Q: What does PBEsol give for the W adatom on pseudomorphic 2 ML Ti/Ta(110) (remark: not checked against measurements; a lower route may have been missed; the added element's arrangement is assumed)?
A: The barrier for exchange with a surface atom is 0.689 eV.

Q: What does RPBE give for a single Co adatom on a monolayer of Co adopting the in-plane lattice of Ru(0001) (remark: not checked against measurements; it's partly embedded in the top layer; the program warned about an electronic state; the added element's arrangement is assumed)?
A: The barrier for exchange with a surface atom is 0.618 eV.